r²SCAN gives a Ga atom (bonded to 4 O; 3.81 Å from the defect) at an O vacancy holding one H (charge -1; as H on metal; the missing O was bonded to 1 In, 1 Ga and 1 Zn; nearest metals Zn at 1.5 Å, Ga at 1.9 Å, In at 2.2 Å, Zn at 2.7 Å and In at 3.1 Å) in low-density amorphous InGaZnO4 (5.24 g/cm³) (remark: not checked against measurements; a learned potential made the glass; metals trap two of the electrons, and in HSE06 such forms are almost never as stable as charge +1; without the cell's charged background, about 0.2 eV higher per unit of positive charge; with the core hole its sign may differ) an initial-state Ga 1s binding energy relative to the average for gallium in the defect-free film of -0.27 eV and an initial-state contribution to the Ga 1s binding energy shift, referenced to the same atom with no defect present of -0.35 eV.

r²SCAN predicts that a Ga atom (bonded to 4 O; to 5 O without the defect; 3.39 Å from the defect) at interstitial H (charge -1; as H on metal; nearest metals Zn at 1.6 Å, In at 2.1 Å, Ga at 2.7 Å, Zn at 2.8 Å and In at 3.2 Å) in amorphous InGaZnO_x (In/Ga/Zn molar ratio 2/1/1) (remark: not checked against measurements; a learned potential made the glass; usually not the lowest form at this charge; without the cell's charged background, about 0.2 eV higher per unit of positive charge; with the core hole its sign may differ) has an initial-state Ga 1s binding energy relative to the average for gallium in the defect-free film of 0.24 eV and an initial-state contribution to the Ga 1s binding energy shift, referenced to the same atom with no defect present of -0.08 eV.

r²SCAN gives a Ga atom (bonded to 5 O; to 4 O without the defect; 2.33 Å from the defect) at interstitial H (charge -1; as a hydroxyl; nearest metals Ga at 2.3 Å, In at 2.4 Å, Ga at 2.6 Å, Zn at 2.6 Å and In at 2.6 Å) in amorphous InGaZnO_x (In/Ga/Zn molar ratio 1/2/1) (remark: not checked against measurements; a learned potential made the glass; metals trap two of the electrons, and in HSE06 such forms are almost never as stable as charge +1; includes a lasting rearrangement of the glass; without the cell's charged background, about 0.2 eV higher per unit of positive charge; with the core hole its sign may differ) an initial-state Ga 1s binding energy relative to the average for gallium in the defect-free film of 0.08 eV and an initial-state contribution to the Ga 1s binding energy shift, referenced to the same atom with no defect present of -0.08 eV.

r²SCAN predicts that a Ga atom (bonded to 4 O; 2.97 Å from the defect) at an O vacancy (charge +2; the missing O was bonded to 1 In and 3 Zn; nearest metals In at 1.6 Å, Zn at 2.5 Å, Zn at 2.5 Å, Zn at 2.7 Å and Ga at 3.0 Å) in amorphous In-Ga-Zn oxide (In:Ga:Zn = 1:1:4) (remark: not checked against measurements; a learned potential made the glass; without the cell's charged background, about 0.2 eV higher per unit of positive charge; with the core hole its sign may differ) has an initial-state Ga 1s binding energy relative to the average for gallium in the defect-free film of 0.09 eV and an initial-state contribution to the Ga 1s binding energy shift, referenced to the same atom with no defect present of 0.06 eV.

r²SCAN predicts that a Ga atom (bonded to 5 O; 3.15 Å from the defect) at an O vacancy (charge +2; the missing O was bonded to 2 In and 1 Ga; nearest metals Ga at 2.4 Å, In at 2.6 Å, Ga at 3.2 Å, In at 3.3 Å and Zn at 3.4 Å) in amorphous InGaZnO_x (In/Ga/Zn molar ratio 3/1/2) (remark: not checked against measurements; a learned potential made the glass; without the cell's charged background, about 0.2 eV higher per unit of positive charge; with the core hole its sign may differ) has an initial-state Ga 1s binding energy relative to the average for gallium in the defect-free film of 0.38 eV and an initial-state contribution to the Ga 1s binding energy shift, referenced to the same atom with no defect present of 0.07 eV.

r²SCAN gives a Ga atom (bonded to 4 O; 3.21 Å from the defect) at interstitial H (charge +1; as a hydroxyl; nearest metals Ga at 2.4 Å, Zn at 2.6 Å, Zn at 2.7 Å, Zn at 2.8 Å and Ga at 3.2 Å) in amorphous InGaZnO_x (In/Ga/Zn molar ratio 1/3/6) (remark: not checked against measurements; a learned potential made the glass; without the cell's charged background, about 0.2 eV higher per unit of positive charge; with the core hole its sign may differ) an initial-state Ga 1s binding energy relative to the average for gallium in the defect-free film of -0.17 eV and an initial-state contribution to the Ga 1s binding energy shift, referenced to the same atom with no defect present of -0.12 eV.

r²SCAN gives a Ga atom (bonded to 5 O; 2.50 Å from the defect) at interstitial H (charge +1; as a hydroxyl; nearest metals Ga at 2.5 Å, Ga at 2.6 Å, Ga at 2.6 Å, Ga at 3.2 Å and Ga at 3.3 Å) in non-crystalline Ga2O3 (remark: not checked against measurements; a learned potential made the glass; without the cell's charged background, about 0.2 eV higher per unit of positive charge; with the core hole its sign may differ) an initial-state Ga 1s binding energy relative to the average for gallium in the defect-free film of 0.05 eV and an initial-state contribution to the Ga 1s binding energy shift, referenced to the same atom with no defect present of 0.16 eV.

r²SCAN predicts that a Ga atom (bonded to 5 O; 2.54 Å from the defect) at an O vacancy holding two H (charge +2; as one H on metal and a hydroxyl; the missing O was bonded to 1 Ga and 3 Zn; nearest metals Ga at 1.7 Å, Zn at 2.1 Å, Zn at 2.2 Å, Zn at 2.7 Å and Ga at 3.0 Å) in amorphous InGaZnO_x (In/Ga/Zn molar ratio 1/3/2) (remark: not checked against measurements; a learned potential made the glass; includes a lasting rearrangement of the glass; without the cell's charged background, about 0.2 eV higher per unit of positive charge; with the core hole its sign may differ) has an initial-state Ga 1s binding energy relative to the average for gallium in the defect-free film of 0.24 eV and an initial-state contribution to the Ga 1s binding energy shift, referenced to the same atom with no defect present of 0.21 eV.